Calculated properties

At the DFT (PBEsol) level, a neutral germanium-site vacancy (site 2 of 3) in Si2CGe (#8) (calculated in a cell of 36 atoms) shows a mean outward relaxation of the nearest neighbours around the defect of -0.374 Å and a largest host-atom relaxation distance of 0.559 Å.
According to DFT (PBE), a neutral arsenic-site vacancy (site 2 of 7) in indium gallium arsenide (In2Ga5As7) (#1) (calculated in a cell of 28 atoms) has a mean outward relaxation of the nearest neighbours around the defect of -0.184 Å and a largest host-atom relaxation distance of 0.957 Å.
At the DFT (PBE) level, a neutral carbon-site vacancy in wurtzite SiC (+1.5% biaxial strain in the (0001) plane, 36-atom supercell) shows a mean outward relaxation of the nearest neighbours around the defect of -0.026 Å and a largest host-atom relaxation distance of 0.067 Å.
At the DFT (PBE) level, a neutral tellurium-site vacancy in Cs3TeF (#221) (calculated in a cell of 35 atoms) shows a mean outward relaxation of the nearest neighbours around the defect of 0.083 Å and a largest host-atom relaxation distance of 0.100 Å.
At the r2SCAN meta-GGA level, a neutral aluminum-site vacancy (site 1 of 2) in aluminum tantalum niobium oxide (Al4TaNb3O16) (#71) (calculated in a cell of 24 atoms) shows a mean outward relaxation of the nearest neighbours around the defect of 0.226 Å and a largest host-atom relaxation distance of 0.357 Å.
According to r2SCAN meta-GGA, a neutral copper-site vacancy in copper rhodium selenide (CuRh2Se4) (#141) (calculated in a cell of 28 atoms) has a mean outward relaxation of the nearest neighbours around the defect of -0.019 Å and a largest host-atom relaxation distance of 0.040 Å.
According to DFT (PBE), a neutral oxygen-site vacancy (site 4 of 4) in ordered Ge0.25Si0.75O2 (#10) (calculated in a cell of 48 atoms) has a mean outward relaxation of the nearest neighbours around the defect of -0.012 Å and a largest host-atom relaxation distance of 0.097 Å.
According to DFT (PBE), a neutral platinum-site vacancy in W-Pt compound WPt (#123) (calculated in a cell of 32 atoms) has a mean outward relaxation of the nearest neighbours around the defect of -0.057 Å and a largest host-atom relaxation distance of 0.069 Å.
According to DFT (PBE), a neutral germanium antisite on the silicon site (site 2 of 3) in ordered Ge0.7Si0.3 (#160) (calculated in a cell of 30 atoms) has a mean outward relaxation of the nearest neighbours around the defect of 0.044 Å and a largest host-atom relaxation distance of 0.045 Å.
According to PBE+D3(BJ), a neutral selenium-site vacancy in 2H-WSe2 (calculated in a cell of 24 atoms) has a mean outward relaxation of the nearest neighbours around the defect of -0.078 Å and a largest host-atom relaxation distance of 0.097 Å.
At the DFT (PBEsol) level, a neutral Cu-on-Al antisite in Cu2ScAlO4 (P2/m) (32-atom cell) shows a mean outward relaxation of the nearest neighbours around the defect of 0.135 Å and a largest host-atom relaxation distance of 0.169 Å.
According to DFT (PBE), a neutral copper antisite on the aluminum site (next to 8 Al and 4 W) in W-Mo-Cu-Al compound WMoCuAl5 (#123) (calculated in a cell of 32 atoms) has a mean outward relaxation of the nearest neighbours around the defect of -0.022 Å and a largest host-atom relaxation distance of 0.056 Å.
According to DFT (PBEsol), a neutral nitrogen-site vacancy (next to 1 Mo and 3 Ta) in tantalum tungsten molybdenum nitride (TaWMo2N4) (#156) (calculated in a cell of 32 atoms) has a mean outward relaxation of the nearest neighbours around the defect of -0.094 Å and a largest host-atom relaxation distance of 0.208 Å.
According to DFT (PBE), a neutral selenium-site vacancy (site 1 of 5) in TeSe5 (#1) (calculated in a cell of 30 atoms) has a mean outward relaxation of the nearest neighbours around the defect of -0.150 Å and a largest host-atom relaxation distance of 0.256 Å.
According to r2SCAN+D3(BJ), a neutral tungsten-site vacancy in WTaS3Te (#156) (calculated in a cell of 24 atoms) has a mean outward relaxation of the nearest neighbours around the defect of -0.096 Å and a largest host-atom relaxation distance of 0.302 Å.
At the DFT-LDA level, a neutral oxygen-site vacancy in palladium chromium oxide (PdCrO2) (#12) (calculated in a cell of 32 atoms) shows a mean outward relaxation of the nearest neighbours around the defect of -0.193 Å and a largest host-atom relaxation distance of 0.377 Å.
At the r2SCAN meta-GGA level, a neutral tin antisite on the cadmium site in SnCdSi2O6 (#15) (calculated in a cell of 40 atoms) shows a mean outward relaxation of the nearest neighbours around the defect of 0.170 Å and a largest host-atom relaxation distance of 0.464 Å.
At the DFT (PBE) level, a neutral W vacancy in HfWN2 (P-6m2) (36-atom cell) shows a mean outward relaxation of the nearest neighbours around the defect of 0.154 Å and a largest host-atom relaxation distance of 0.263 Å.
At the PBE+D3(BJ) level, a neutral zinc antisite on the phosphorus site in ZnPS3 (#12) (calculated in a cell of 30 atoms) shows a mean outward relaxation of the nearest neighbours around the defect of 0.283 Å and a largest host-atom relaxation distance of 0.512 Å.
According to r2SCAN meta-GGA, a neutral nitrogen-site vacancy (next to 2 In and 4 Sc) in ordered Sc0.75In0.25N (#139) (calculated in a cell of 32 atoms) has a mean outward relaxation of the nearest neighbours around the defect of 0.018 Å and a largest host-atom relaxation distance of 0.194 Å.
At the DFT-LDA level, a neutral oxygen-site vacancy in VO2(R) (calculated in a cell of 24 atoms) shows a mean outward relaxation of the nearest neighbours around the defect of 0.321 Å and a largest host-atom relaxation distance of 0.366 Å.
According to DFT (PBE), a neutral hafnium-site vacancy (next to 6 P and 3 Ti) in hafnium titanium phosphide (Hf2Ti2P3) (#146) (calculated in a cell of 28 atoms) has a mean outward relaxation of the nearest neighbours around the defect of -0.043 Å and a largest host-atom relaxation distance of 0.097 Å.
According to DFT (PBEsol), a neutral Ni-on-B antisite in LaNi2B2C (I4/mmm) (30-atom cell) has a mean outward relaxation of the nearest neighbours around the defect of 0.347 Å and a largest host-atom relaxation distance of 0.347 Å.
According to DFT (PBE), a neutral cadmium antisite on the zinc site (site 2 of 2) in magnesium cadmium zinc oxide (MgCd2Zn3O6) (#21) (calculated in a cell of 24 atoms) has a mean outward relaxation of the nearest neighbours around the defect of 0.170 Å and a largest host-atom relaxation distance of 0.185 Å.